Computed values

compound  symmetry  functional  remark  enthalpy of formation [eV/atom]
AlGaO3  R3c  MACE-MPA-0 (machine-learned potential)  -  -2.58
Zr2TiN3  P2/m  rSCAN  doubtful: it includes the strain energy of another functional's geometry  -1.94
In3PSb2  P3m1  PBEsol  -  -0.07
Y2ClF  R3m  PBE  -  -1.98
WSSe  P-3m1  PBE+D3(BJ)  -  -0.75
WMoO4  Cm  LDA  doubtful: it includes the strain energy of another functional's geometry  -2.36
AgSbS3  C2/m  MS2  doubtful: it includes the strain energy of another functional's geometry  -0.01
Ca2PbSnO6  C2/m  PBE  -  -1.96